Simulation summary

compound; case; functional; remark; ΔBE(O 1s) relative to the O mean in the defect-free film [eV]
amorphous In-Ga-Zn oxide (In:Ga:Zn = 5:1:6); "O atom (neighbours Zn at 1.96 Å (which has 4 O), Zn at 1.98 Å (4 O), Zn at 2.03 Å (4 O), In at 2.20 Å (5 O); 2.44 Å from the defect) at an O vacancy (charge 0; the missing O was bonded to 2 In and 2 Zn; nearest metals In at 1.6 Å, In at 1.9 Å, Zn at 2.3 Å, Zn at 2.7 Å and Zn at 2.9 Å)"; r2SCAN ΔSCF; "not checked against measurements; a learned potential made the glass"; 0.56